{"formula": "Σ5 (210) coincidence site lattice (CSL) boundary in Cu", "xc": "r2SCAN (VASP, on a learned potential's structure, cutoff ev: 450, mesh ang: 45)", "boundary energy [J/m²]": 1.007}
{"formula": "elementary Sb diffusion step along Si⁰→Si²⁺→O at a thick interface of SiO2 with (001)-oriented silicon (model C, entry 18, 2.33 Å Si–Si bond, 140° Si–O–Si angle)", "xc": "HSE", "remark": "the structure didn't stay intact", "formation energy relative to the atom in crystalline Si [eV]": 2.46}
{"formula": "Co Σ11(113) grain boundary with H at interstitial site 1", "xc": "r2SCAN (VASP, cutoff ev: 450, mesh ang: 32)", "segregation energy per defect [eV]": -0.11}
{"formula": "Si hopping along Si⁴⁺-O-Si⁴⁺ in amorphous SiO2, model F (across 14: Si-O-Si 125°) with charge +1", "xc": "HSE06 (CP2K, on relaxed structures, arrangements: 3, mesh: 1)", "formation energy relative to the atom in crystalline Si and a host with the same charge [eV]": -0.33}
{"formula": "Ga for Si in plane 1 (site 1, with 1 Ge and 3 Si as neighbours) at a contact of amorphous Ti0.33(Si,Ge)0.67 on Si0.5Ge0.5, sample 3", "xc": "HSE06+SOC", "segregation energy from the bulk [eV]": -0.44, "shift of the electron barrier [eV]": 0.410}
{"formula": "Σ5(210) grain boundary in Cu with S at interstitial site 1 (2-fold supercell)", "xc": "r²SCAN", "segregation energy per defect [eV]": -1.01, "boundary energy [J/m²]": 0.44, "excess volume [Å]": 0.810, "specific resistance [fΩ m²]": 0.649}
{"formula": "As hopping along Si⁴⁺-O-Si⁴⁺ in amorphous SiO2, model A (across 1: Si-O-Si 119°)", "xc": "r2SCAN (CP2K, relaxed, mesh: 1, spin orbit: False)", "migration barrier [eV]": 0.49}
{"formula": "Σ5(210) GB of Mo (2-fold cell) with O and S co-segregated to interstitial positions 1 and 2, respectively, and the large-volume Mo site vacant", "xc": "r2SCAN (our DFT code, on a learned potential's structure, mesh ang: 32)", "segregation energy per defect [eV]": -2.05}
{"formula": "oxygen on Hf(0001) at +2% strain", "xc": "r2SCAN (VASP, free layers: 2, k points: 12, layers: 6)", "O adsorption energy at 1/4 ML [eV]": -6.62, "change in work function at 1/4 ML [eV]": -0.36}
{"formula": "substitutional P on Ge site 3 of plane 2, with 1 Ge and 3 Si nearest neighbors, in sample 3 of an amorphous Ti0.33(Si,Ge)0.67 contact to Si0.5Ge0.5", "xc": "r²SCAN", "volume added by the dopant [Å³]": -4.93, "energy left once the dopant is taken out [eV]": 0.00066, "volume change left once the dopant is taken out, in size [Å³]": 0.29}
{"formula": "F hopping along Si⁰-Si³⁺-O at a thick Si(001)/SiO2 interface, model H (entry 22: Si-Si 2.42 Å, Si-O-Si 142°)", "xc": "HSE06 (CP2K, on relaxed structures, force limit: 0.15, mesh: 1)", "formation energy relative to the atom in crystalline Si [eV]": -1.91}
{"formula": "substitutional C on Ge site 2 of plane 2, with 2 Ge and 2 Si nearest neighbors, in sample 1 of an amorphous Ti0.62(Si,Ge)0.38 contact to Si0.5Ge0.5", "xc": "HSE06+SOC", "segregation energy from the bulk [eV]": 0.08, "shift of the electron barrier [eV]": -0.106}
{"formula": "substitutional B on Si site 2 of plane 3, with 4 Si nearest neighbors, in sample 10 of an amorphous Ti0.50Si0.50 contact to Si", "xc": "r2SCAN (VASP, relaxed, k points: 4)", "segregation energy from the bulk [eV]": -0.37, "shift of the electron barrier [eV]": 0.600, "volume added by the dopant [Å³]": -9.59}
{"formula": "platinum diffusion step along Si(2+)-O-Si(4+) at the SiO2-on-Si(110) interface with +0.5% applied strain (model D, across 30, Si-O-Si angle 163 degrees)", "xc": "PET-MAD (a learned potential)", "formation energy relative to the atom in crystalline Si [eV]": 2.91, "migration barrier [eV]": 0.51}
{"formula": "W Σ3(112) GB with interstitial H (site 3) and substitutional Si (small-volume site)", "xc": "r2SCAN (VASP, on a learned potential's structure, cutoff ev: 450, mesh ang: 32, semicore: True)", "segregation energy per defect [eV]": -0.0500, "boundary energy [J/m²]": 0.71}
{"formula": "Σ19(331) boundary in iridium with oxygen occupying interstitial position 1", "xc": "r²SCAN", "segregation energy per defect [eV]": -1.57, "boundary energy [J/m²]": -0.14, "excess volume [Å]": 0.713}
{"formula": "O adsorbed on monolayer Pt on Pd(111) under +4% strain", "xc": "r2SCAN (VASP, free layers: 3, k points: 12, layers: 6)", "O adsorption energy at 1/4 ML [eV]": -1.61, "O adsorption energy from 1/4 to 1/2 ML [eV]": -1.07, "O adsorption energy from 1/2 to 1 ML [eV]": 0.05}
{"formula": "a (10-15) grain boundary in Ru, second form, with O in hole 3", "xc": "PET-MAD (a learned potential)", "segregation energy per defect [eV]": -1.91, "excess volume [Å]": 0.426}
{"formula": "substitutional As on Si site 1 of plane 4, with 4 Si nearest neighbors, in sample 3 of an amorphous Ti0.50Si0.50 contact to Si", "xc": "r2SCAN (our DFT code, on VASP's structure, k points: 4)", "segregation energy from the bulk [eV]": -0.13, "shift of the electron barrier [eV]": -0.247}
{"formula": "Si-segregated Σ5(210) boundary in Ir (interstitial position 1)", "xc": "PET-MAD (a learned potential)", "segregation energy per defect [eV]": -1.10, "boundary energy [J/m²]": 0.33, "excess volume [Å]": 0.873}
{"formula": "Sn at film void site 1 (neighbors Ti ×4, Si ×5) in a-Ti0.50Si0.50/Si contact stack sample #23", "xc": "r2SCAN (our DFT code, unrelaxed, k points: 2, spin orbit: False)", "segregation energy from the bulk [eV]": 0.79, "shift of the electron barrier [eV]": -0.164}
{"formula": "O_ads on Mo(110) (O2 dose 1000 L, dosing temperature 250 K)", "xc": "kinetic Monte Carlo on r2SCAN (VASP)", "oxygen coverage [ML]": 1}
{"formula": "As dopant occupying the Ge position at site 3, next to 1 Ti and 3 Ge, within amorphous Ti0.50(Si,Ge)0.50 in contact with Si0.5Ge0.5 (sample 11)", "xc": "HSE06 (our DFT code, unrelaxed)", "segregation energy from the bulk [eV]": -1.12, "shift of the electron barrier [eV]": -0.01}
{"formula": "O2/Pt(111) (strain ε = +2%, θ_O = 3/4 ML)", "xc": "the mean of r2SCAN and BEEF-vdW", "O2 dissociation barrier [eV]": 1.52, "O2 dissociative adsorption energy [eV]": 1.05, "work function before O2 arrives [eV]": 6.50}